1. CoAl(110) coating on HfO2(001) (baddeleyite type): r²SCAN+rVV10 with HSE06 band edges electron barrier 1.67 eV
2. film of ZrC(100) (Fm-3m) on Bi2Al4O9(100) (Pbam), fit 3: r²SCAN+rVV10 shortest distance across 3.01 Å, interface dipole 0.0862 eV
3. film of KGa3(110) (I-4m2) on InP(111)B (F-43m): r²SCAN+rVV10 work of separation 1.25 J/m², shortest distance across 2.42 Å, interface dipole -1.38 eV
4. film of Pt(111) (Fm-3m) on TiGa3(101) (I4/mmm): r²SCAN+rVV10 work of separation 4.45 J/m², shortest distance across 2.35 Å, contact potential 1.39 eV
5. film of TiO2(110) (P4_2/mnm) on BaO(100) (Fm-3m), fit 2: r²SCAN+rVV10 work of separation 0.505 J/m², shortest distance across 2.85 Å, interface dipole 1.64 eV
6. SnSe on Bi2Te2Se: r²SCAN+rVV10 with HSE06 band edges (remark: unreliable, as it has next to no gap) electron barrier from the lower sheet into the upper 1.70 eV
7. P-4m2 InGaSb2(100) [zincblende (110)] on Fm-3m MgO(100), fit 2: r²SCAN+rVV10 work of separation 0.273 J/m², shortest distance across 3.28 Å, interface dipole 0.457 eV
8. P21/c MoO2(10-1) on R-3 MgPdF6(01-12): r²SCAN+rVV10 (remark: this method failed a lab check: work of separation) work of separation 1.34 J/m²
9. Fm-3m Pb(110) on P63/mmc Al5C3N(0001): r²SCAN+rVV10 shortest distance across 2.99 Å, interface dipole 0.390 eV
10. Ru on ZnSe(110): r2SCAN meta-GGA interface energy 1.84 J/m²
11. PrScO3(100) (Pnma)/Si(110) (Fd-3m) junction: r²SCAN+rVV10 with HSE06 band edges (remark: 4f levels left out) valence offset (film less substrate) -3.36 eV, conduction offset (film less substrate) 1.59 eV
12. P-3m1 Pr2O3(0001) on I-42d CuInS2(101): r²SCAN+rVV10 with HSE06 band edges (remark: 4f levels left out) valence offset (film less substrate) -1.63 eV, conduction offset (film less substrate) 2.38 eV
13. LaIn0.75Lu0.25O3–KTa0.75Nb0.25O3 heterointerface on PrScO3(001): a dielectric-dependent hybrid+SOC (remark: this method failed a lab check: barrier for electrons) electron barrier from the first layer into the second -2.08 eV
14. film of NdS(100) (Fm-3m) on NaYS2(10-14) (R-3m): r²SCAN+rVV10 (remark: this method failed a lab check: work of separation) work of separation 1.35 J/m²
15. film of PdHg(110) (P4/mmm) on HoMg(110) (Pm-3m): r²SCAN+rVV10 work of separation 2.74 J/m², shortest distance across 2.71 Å, contact potential 0.709 eV
16. HfMnGe [Pnma]: r2SCAN meta-GGA density 10.27 g/cm³, energy above competing phases 9 meV/atom, cohesive energy 5.11 eV/atom, states at Fermi level 0.26 per eV per atom
17. MnSi on InAlP2(001): r²SCAN with HSE06 band edges (remark: this method failed a lab check: a barrier's change between two contacts on one III–V crystal; this method failed a lab check: a barrier's change between two nitrides or other such compounds on Si or Ge) electron barrier 1.27 eV, hole barrier 0.958 eV
18. film of Cu(111) (Fm-3m) on CdSe(110) (F-43m), fit 2: r²SCAN+rVV10 (remark: this method failed a lab check: work of separation) work of separation 1.16 J/m²
19. film of CuAl(001) (C2/m) on Cu3Au(100) (Pm-3m): r²SCAN+rVV10 work of separation 3.28 J/m², shortest distance across 2.33 Å, contact potential -0.134 eV
20. AgScO2(0001) (R-3m)/GaN(0001)A (P6_3mc) junction: r²SCAN+rVV10 with HSE06 band edges valence offset (film less substrate) 1.56 eV, conduction offset (film less substrate) 1.88 eV
21. LaOF(001) (P4/nmm)/Ge(100) (Fd-3m) junction, fit 2: r²SCAN+rVV10 with HSE06 band edges valence offset (film less substrate) -3.63 eV, conduction offset (film less substrate) 2.09 eV
22. Pm-3m ThTe(110) on C2/c GdNbO4(010): r²SCAN+rVV10 shortest distance across 2.28 Å, interface dipole -0.970 eV
23. amorphous Mg0.7Ta0.3O1.45 on GaN: r2SCAN meta-GGA (remark: a learned potential made the glass) insulator density 5.20 g/cm³, insulator's optical permittivity 3.30
24. HfSe2(0001) (P-3m1)/GaP(111)B (F-43m) junction: r²SCAN+rVV10 with HSE06 band edges valence offset (film less substrate) -0.852 eV, conduction offset (film less substrate) -2.07 eV